According to r²SCAN, Au₅CuGa₂ [I4/mmm] (remark: doubtful: the cell and its end members may not have kept one structure) has an E_mix (ref. Cu₃Ga and Au₃Ga, both Pm-3m) of 3.950 meV/atom.